{"formula": "wolframite-type magnesium tungstate", "sg": "P2/c, no. 13", "xc": "DD-PBE0", "computed widest gap near the Fermi level [eV]": 5.663, "computed gap between filled and empty levels [eV]": 5.663, "lab value": "band gap = 4.06 eV (wolframite, direct, optical absorption)"}
{"formula": "Mg5Rh6Cu", "sg": "Immm", "case": "(001) surface, 6.5 Å film", "xc": "r2SCAN+SOC", "remark": "doubtful: it includes the strain energy of another functional's geometry", "surface energy [J/m2]": 1.77}
{"formula": "HfTaN2 (hafnium tantalum nitride)", "sg": "P-3m1, no. 164", "case": "Sn on the Hf site, sublattice concentration 1/9", "xc": "PET-OMAD-S (machine-learned potential)", "substitution energy [eV]": 4.55}
{"formula": "SrAuCuSi2 (strontium gold copper silicide)", "sg": "I-4m2, no. 119", "xc": "rev-vdW-DF2", "density of states within about 0.4 eV of the Fermi level [states/eV per atom]": 0.323}
{"formula": "arsenopyrite-type iridium pernitride", "case": "S on the N site (site 1 of 2), sublattice concentration 1/32", "xc": "PBEsol", "computed widest gap near the Fermi level [eV]": 0.278, "computed gap between filled and empty levels [eV]": 0.000}
{"formula": "CoPdAs6", "sg": "C2/m", "xc": "PBEsol", "remark": "without LO-TO splitting", "highest zone-center phonon [cm-1]": 294}
{"formula": "cubic BiRb3 (110) surface", "case": "6.3 Å thick layer", "xc": "HISS+SOC", "remark": "doubtful: the gap is so narrow that the bands may be crossed or inverted", "computed band gap [eV]": 0.04}
{"formula": "MgY4Te5 (magnesium yttrium telluride)", "sg": "I4/m, no. 87", "xc": "HSE06", "density of states within about 0.2 eV of the Fermi level [states/eV per atom]": 0.482}
{"formula": "Pd8InAl2 intermetallic", "sg": "P-1, no. 2", "case": "neutral Al vacancy, 33-site supercell, all Δμ = 0 relative to the elemental phases", "xc": "r2SCAN", "formation energy [eV]": 3.20}
{"formula": "TaWCr2 intermetallic", "sg": "Fm-3m, no. 225", "case": "vanadium on the Cr site, sublattice concentration 1/16", "xc": "PBEsol", "substitution energy [eV]": -0.07}
{"formula": "Sc2AgSi2 (scandium silver silicide)", "sg": "P4/mbm, no. 127", "case": "Zr on the Sc site, sublattice concentration 1/12", "xc": "PBEsol", "density of states within about 0.4 eV of the Fermi level [states/eV per atom]": 0.470}
{"formula": "Na4KCs3Se2Te2", "sg": "I4mm, no. 107", "xc": "HSE06", "remark": "doubtful: it includes the strain energy of another functional's geometry", "energy of mixing from K2Na2SeTe and Cs2Na2SeTe in the P4mm structure [meV/atom]": 4.424}
{"formula": "YPd2Sn intermetallic", "sg": "Fm-3m, no. 225", "case": "(110) surface, 4.7 Å thick layer", "xc": "WC", "computed band gap [eV]": 0.00, "lab value": "bulk YPd2Sn (D0_3 (BiF3 type), Fm-3m): band gap = 0 eV (a metal, no gap)"}
{"formula": "ScZnIn", "sg": "P31m", "case": "Ag substituting for Zn (next to 3 In and 6 Sc), 1 in 9", "xc": "r2SCAN", "density of states within about 0.4 eV of the Fermi level [states/eV per atom]": 0.589}
{"formula": "WIrO4 (tungsten iridium oxide)", "sg": "Cmmm, no. 65", "xc": "rev-vdW-DF2", "remark": "doubtful: it includes the strain energy of another functional's geometry", "formation energy [eV/atom]": -1.53}
{"formula": "Ir4Sn3Pb intermetallic", "sg": "Imm2, no. 44", "xc": "PBEsol", "formation energy [eV/atom]": -0.09}
{"formula": "Y2Rh2Zn intermetallic", "sg": "C2/c, no. 15", "case": "(010) surface, 10.6 Å thick layer", "xc": "PET-OMAD-S (machine-learned potential)", "surface energy [J/m2]": 1.40}
{"formula": "RbIn4I5", "sg": "I4/m", "case": "(100) surface, 10.9 Å film", "xc": "r2SCAN", "surface energy [J/m2]": 0.08}
{"formula": "IrIn intermetallic", "sg": "C2/m, no. 12", "case": "(100) surface, 12.0 Å thick layer", "xc": "HSE06", "work function [eV]": 4.07}
{"formula": "HfRhAl intermetallic", "sg": "Pnma, no. 62", "case": "(001) surface, 11.2 Å thick layer", "xc": "rev-vdW-DF2", "density of states within about 0.2 eV of the Fermi level [states/eV per atom]": 0.565}
{"formula": "Mn2Pd6Ag intermetallic", "sg": "C2/m, no. 12", "xc": "MACE-MPA-0 (machine-learned potential)", "remark": "not the ground state", "volume [Å³/atom]": 15.6}
{"formula": "As2S2Se", "sg": "P21/c", "case": "sheet, 1 layer", "xc": "rMGGAC", "electron affinity [eV]": 3.28}
{"formula": "Pt5Zn4Ga intermetallic", "sg": "P4/mmm, no. 123", "case": "(101) surface, 8.4 Å thick layer", "xc": "PBEsol", "remark": "doubtful: the cells may differ in a second way, such as a distortion that only some of them made, so their differences needn't come from the stated change", "density of states within about 0.2 eV of the Fermi level [states/eV per atom]": 0.287}
{"formula": "Ta8Mo intermetallic", "sg": "I4/mmm, no. 139", "case": "neutral H interstitial, periodic cell with 27 atoms", "xc": "OFR2", "density of states within about 0.4 eV of the Fermi level [states/eV per atom]": 1.132}
{"formula": "cobalt monogermanide (001) surface", "sg": "Pnma, no. 62", "case": "12.1 Å thick layer", "xc": "HSE06", "work function [eV]": 4.54}
{"formula": "VCo8 intermetallic", "sg": "I4/mmm, no. 139", "case": "neutral Co vacancy (next to 11 Co and 1 V), in the vanadium-rich limit, using a cell of 27 atoms", "xc": "r2SCAN", "remark": "doubtful", "formation energy [eV]": 1.76}
{"formula": "MgSc3Pd2 intermetallic", "sg": "P4/mmm, no. 123", "case": "(110) surface, 4.7 Å thick layer", "xc": "r2SCAN+D3(BJ)-ATM", "density of states within about 0.2 eV of the Fermi level [states/eV per atom]": 0.959}
{"formula": "FrNa2Bi intermetallic", "case": "(010) film, thickness t ≈ 8 Å (ordered-cell indices), K substitution at the outermost Na sites", "xc": "HSE06", "electron affinity [eV]": 1.66}
{"formula": "LiGaSSe", "sg": "Cc", "xc": "PBEsol", "volume [Å³/atom]": 21.3}
{"formula": "CoZrBC (100) surface", "sg": "P4/nmm, no. 129", "case": "8.4 Å thick layer", "xc": "r2SCAN", "surface energy [J/m2]": 3.03}
{"formula": "Mg3HfTi2N6 (magnesium hafnium titanium nitride)", "sg": "C2/m, no. 12", "xc": "PBEsol", "lowest optical phonon at the zone centre (negative if imaginary) [cm⁻¹]": 62.77}
{"formula": "Rb2H2Te (010) surface", "sg": "C2/c, no. 15", "case": "5.9 Å thick layer", "xc": "r2SCAN", "surface energy [J/m2]": 0.19}